Simulation summary

Calculations on NiIn2 in I4/mcm, tetragonal with optB86b-vdW yield an energy of formation of -0.13 eV/atom.
With revTPSS, we obtain for Al2SeSCl2 in P-1 (remark: doubtful: it includes the strain energy of another functional's geometry) an energy of formation of -1.24 eV/atom.